BaSrRh2In4 (space group Amm2) was studied in r2SCAN meta-GGA, where its resistivity times mean free path along worst axis equals 30.4 ×10⁻¹⁶ Ω m².